DFT results

- Sr₃Pt₄Ga₇ (C2/m): r2SCAN meta-GGA states at Fermi level with spin-orbit coupling 0.34 per eV per atom
- Sr₂Pd₄PtBi₃ (P4̄m2): r2SCAN meta-GGA states at Fermi level with spin-orbit coupling 0.58 per eV per atom
- MnIrPt14 (Amm2): r2SCAN meta-GGA states at Fermi level with spin-orbit coupling 1.38 per eV per atom, cohesive energy with spin-orbit coupling 5.18 eV/atom
- HfZrPdAu (P4mm): r2SCAN meta-GGA states at Fermi level with spin-orbit coupling 0.48 per eV per atom
- TiAu₄Al (Cmmm): r2SCAN meta-GGA states at Fermi level with spin-orbit coupling 0.21 per eV per atom
- LaIr₂PdAl₄ (R3̄m): r2SCAN meta-GGA states at Fermi level with spin-orbit coupling 0.35 per eV per atom
- ScSn₅ (Cmmm): r2SCAN meta-GGA states at Fermi level with spin-orbit coupling 0.59 per eV per atom
- LiPtAl₂ (Fm3̄m): r2SCAN meta-GGA states at Fermi level with spin-orbit coupling 0.22 per eV per atom, cohesive energy with spin-orbit coupling 4.36 eV/atom
- Ni₂RhIr₂ (C2/m): r2SCAN meta-GGA states at Fermi level with spin-orbit coupling 1.18 per eV per atom, cohesive energy with spin-orbit coupling 5.43 eV/atom
- Ba2InTeS5 (Cmc21): r2SCAN+rVV10 states at Fermi level with spin-orbit coupling 0.07 per eV per atom
- SrZnSn3 (I4mm): r2SCAN meta-GGA states at Fermi level with spin-orbit coupling 0.34 per eV per atom
- Li₂YbSnO₄ (Imm2): r2SCAN meta-GGA states at Fermi level with spin-orbit coupling 0.57 per eV per atom
- Y3PtGe3 (C2/m): r2SCAN meta-GGA states at Fermi level with spin-orbit coupling 0.49 per eV per atom
- NbInSb (Fddd): r2SCAN meta-GGA states at Fermi level with spin-orbit coupling 0.48 per eV per atom
- LaY₄Bi₅ (Immm): r2SCAN+rVV10 states at Fermi level with spin-orbit coupling 0.16 per eV per atom
- TiTa₂Mo₆ (P3̄1m): r2SCAN meta-GGA states at Fermi level with spin-orbit coupling 0.64 per eV per atom